Simulation summary

At the r2SCAN+rVV10 level, MoV<sub>2</sub>NbTe<sub>8</sub> [Pmm2, No. 25] shows a Te 5s orbital occupancy per atom of 1.8, a centroid of the occupied Te 5s PDOS (E<sub>F</sub> = 0) of -11.20 eV, a Te 5p orbital occupancy per atom of 4.2 and a centroid of the occupied Te 5p PDOS (E<sub>F</sub> = 0) of -2.85 eV.
At the r2SCAN+U+rVV10 level, MnCaKBr<sub>5</sub> [C2/c, No. 15] shows a K 3p orbital occupancy per atom of 6.0, a normalized first moment of the occupied K 3p projected density of states about the VBM of -12.04 eV, a Mn 3d orbital occupancy per atom of 5.2, a normalized first moment of the occupied Mn 3d projected density of states about the VBM of -2.78 eV, a Br 4p orbital occupancy per atom of 5.7 and a normalized first moment of the occupied Br 4p projected density of states about the VBM of -1.33 eV.
At the r²SCAN level, SrSnSe2F [P4/nmm] shows a reflectance at 450 nm of 31 %, a reflectance at 550 nm of 21 %, a reflectance at 633 nm of 16 % and a reflectance at 650 nm of 19 %.
At the r²SCAN level, IrRb<sub>4</sub>O<sub>4</sub> [I4/m, No. 87] shows an EFG tensor eigenvalue V<sub>zz</sub> for Rb of 6.84 ×10²¹ V/m², an EFG asymmetry parameter η at the Rb site of 0.02, a Rb quadrupolar coupling constant C<sub>Q</sub> (absolute value) of 22.1 MHz, a maximum rubidium nuclear quadrupole resonance (NQR) frequency of 11.0 MHz, an EFG tensor eigenvalue V<sub>zz</sub> for O of -7.42 ×10²¹ V/m² and an EFG asymmetry parameter η at the O site of 0.29.
At the r²SCAN level, ThNi2 [P6/mmm] shows an unscreened intraband plasma energy of 4.61 eV, a smallest principal value of unscreened ħω_p of 4.55 eV, a first (lowest) plasmon energy of 13.23 eV, a localised surface plasmon Q factor (−ε<sub>1</sub>/ε<sub>2</sub>) for 633 nm light of 0.16, an absorptance averaged over the solar spectrum in the opaque limit of 39 % and a luminous transmittance of a 10 nm thick film of 20 %.
At the r²SCAN level, Mg<sub>6</sub>Si<sub>2</sub>N [Fm-3m, No. 225] shows a reflectance at 450 nm of 61 %, a reflectance at 550 nm of 54 %, a reflectance at 633 nm of 57 % and a reflectance at 650 nm of 55 %.
According to r²SCAN, Tl<sub>3</sub>Ba [Cmcm, No. 63] has an interband part of Im ε(ω) at a photon energy of 3 eV of 11 and an interband part of Im ε(ω) at a photon energy of 5 eV of 4.3.
At the r²SCAN level, GdCO<sub>3</sub>F [P-62m, No. 189] shows a saturation magnetic polarisation J<sub>s</sub> of 1.21 T.
According to r2SCAN+rVV10, GdBa<sub>2</sub>Cl<sub>7</sub> [P2<sub>1</sub>/c, No. 14] has an average Bader charge of Ba of 1.64 e, an average Bader charge of Gd of 2.12 e and an average Bader charge of Cl of -0.77 e.
At the r²SCAN level, AlIr<sub>5</sub>Zr<sub>2</sub> [Pbam, No. 55] shows an E<sub>f</sub> of -0.93 eV/atom.
According to r²SCAN, BaSrHfZrO6 [F-43m] has a volume of 14.4 A^3/atom.
At the r2SCAN+U level, TbMn2O5 [Pbam] shows a conduction-band effective mass along c of 1.8 m_0, a m<sub>e</sub>*[010] of 24 m_0 and an electron effective mass m<sub>e</sub>* along the a direction of 27 m_0.
According to HSE, AuTlBr<sub>6</sub> [P-1, No. 2] has a calculated direct band gap of 2.09 eV, a calculated SOC-corrected band gap of 1.96 eV and a calculated spin-orbit-corrected direct band-gap energy of 2.00 eV.
According to r²SCAN, Ga<sub>4</sub>AuRh<sub>3</sub>La<sub>2</sub> [P-4m2, No. 115] has a volume of 19.3 A^3/atom.
According to r2SCAN+rVV10, UNa<sub>3</sub>Ge<sub>2</sub>Te<sub>6</sub> [C2/m, No. 12] has a mean Na Bader volume of 10.2 Å3, a mean U Bader volume of 22.0 Å3, a mean Ge Bader volume of 20.1 Å3 and a mean Te Bader volume of 44.3 Å3.
At the r²SCAN level, CoFe<sub>3</sub> [P4/nmm, No. 129] shows a PDOS(E<sub>F</sub>) of iron 3d orbitals per eV per atom of Fe of 0.41 and a PDOS(E<sub>F</sub>) of cobalt 3d orbitals per eV per atom of Co of 0.26.
According to r2SCAN shifted to the HSE06 gap, Ca4Ce3NpN8 [R-3m] has a calculated E<sub>onset</sub> − E<sub>g</sub> of 0.07 eV, a photon energy at which the direct absorption coefficient reaches 10 μm⁻¹ of 1.98 eV, a direct optical absorption coefficient α at λ = 589 nm of 14 per μm and an ideal PCE at 0.5 μm absorber thickness (direct transitions only) of 25.6 %.
According to r²SCAN, Sn<sub>3</sub>Pt<sub>4</sub>ZrSr<sub>2</sub> [P-4m2, No. 115] has a PDOS(E<sub>F</sub>) of strontium 4d orbitals per eV per atom of Sr of 0.44, a PDOS(E<sub>F</sub>) of zirconium 4d orbitals per eV per atom of Zr of 1.30, a PDOS(E<sub>F</sub>) of platinum 5d orbitals per eV per atom of Pt of 0.25, a PDOS(E<sub>F</sub>) of tin 5s orbitals per eV per atom of Sn of 0.031 and a PDOS(E<sub>F</sub>) of tin 5p orbitals per eV per atom of Sn of 0.50.
According to r²SCAN, ScSeS [P-1, No. 2] has a C45 of -3.9 GPa, a C46 of 3.7 GPa and a C56 of -2.7 GPa.
According to r²SCAN, Pt<sub>6</sub>La<sub>4</sub>O<sub>19</sub> [I23, No. 197] has an EFG tensor eigenvalue V<sub>zz</sub> for La of 6.03 ×10²¹ V/m², an EFG asymmetry parameter η at the La site of 0.00, a La quadrupolar coupling constant C<sub>Q</sub> (absolute value) of 30.0 MHz and a maximum lanthanum nuclear quadrupole resonance (NQR) frequency of 6.44 MHz.
According to r2SCAN+rVV10, C<sub>4</sub>H<sub>10</sub>ClN [Pnma, No. 62] has a Cl quadrupolar coupling constant C<sub>Q</sub> (absolute value) of 6.09 MHz and a maximum chlorine nuclear quadrupole resonance (NQR) frequency of 3.06 MHz.
At the r²SCAN level, Ba2Sr6PdPt [Fm-3m] shows a site-projected magnetic moment of Ba of 0.09 μ_B.
According to r²SCAN, Rh2CuSb [I4/mmm] has an EFG tensor eigenvalue V<sub>zz</sub> for Sb of -5.93 ×10²¹ V/m², an EFG asymmetry parameter η at the Sb site of 0.00, a Sb quadrupolar coupling constant C<sub>Q</sub> (absolute value) of 77.9 MHz and a maximum antimony nuclear quadrupole resonance (NQR) frequency of 23.4 MHz.
According to r²SCAN, Fe<sub>10</sub>V<sub>2</sub>Y [Immm, No. 71] has a site-projected magnetic moment of Y of -0.33 μ_B and a site-projected magnetic moment of V of -1.93 μ_B.
At the r2SCAN+rVV10 level, BiSe2 [P1] shows a Bi 6s orbital occupancy per atom of 1.9, a normalized first moment of the occupied Bi 6s projected density of states about the VBM of -10.47 eV, a Bi 6p orbital occupancy per atom of 2.3, a Se 4p orbital occupancy per atom of 4.4 and a normalized first moment of the occupied Se 4p projected density of states about the VBM of -2.41 eV.
At the r²SCAN level, Pb<sub>2</sub>BrF<sub>3</sub> [C2/m, No. 12] shows an electron band mass of 0.69 m_0.
According to r²SCAN, InZnZr [Cmmm, No. 65] has a resistivity–mean free path product along the worst axis of 29.5 ×10⁻¹⁶ Ω m².
At the r²SCAN level, Ag2HfAs2O6 [C2/m] shows an E above hull of 84 meV atom⁻¹, an atomization energy per atom of 4.85 eV/atom, a density ρ of 5.72 g/cm^3 and a spin-orbit-corrected formation energy per atom of -1.673 eV/atom.
According to r²SCAN, Pd<sub>5</sub>Sr<sub>15</sub>O<sub>24</sub> [C2, No. 5] has an electron band mass of 9.90 m_0.
At the r²SCAN level, BiZn<sub>2</sub>Sr<sub>5</sub> [I4/mcm, No. 140] shows a total magnetic moment per atom of 0.23 μ_B/atom.
According to HSE, Br<sub>3</sub>AsF<sub>6</sub> [P-1, No. 2] has a calculated E<sub>g</sub> of 3.05 eV.
According to r2SCAN+rVV10, C<sub>27</sub>H<sub>18</sub>Br<sub>2</sub> [C2, No. 5] has a mean C Bader volume of 11.3 Å3, a mean H Bader volume of 6.8 Å3 and a mean Br Bader volume of 36.2 Å3.